formula	symmetry	case	theory	remark	electron affinity [eV]
ScInO3(11-20) surface	R3m, #160	5.1 Å film	LDA	-	4.26
Mg2Al2Se5	P-3m1	sheet, 2 layers	HSE12s	-	3.21
HgGaTeI	P3m1	sheet, 1 layer	r2SCAN+D3(BJ)	doubtful	3.70
IrNaS2(11-20) surface	P-3m1, #164	7.3 Å film	HSE06	-	3.79
CdHg3S2Te2	R3m	(11-20) surface, 8.7 Å film	PBEsol	-	4.45
HfLa2MgO6(11-20) surface	R-3, #148	11.4 Å film	BEEF-vdW	-	2.49
BaHOBr(010) surface	Pnma, #62	4.3 Å film	PBEsol	-	2.07
Sn2SrAs2(11-20) surface	R-3m, #166	8.4 Å film	PBEsol	-	3.64